DFT results

At the r2SCAN+rVV10 level, Ga2B4GeP5 (P3m1) (far pair) (remark: doubtful: it includes the strain energy of another functional's geometry) shows an energy of the pair relative to the two isolated defects of -0.481 eV.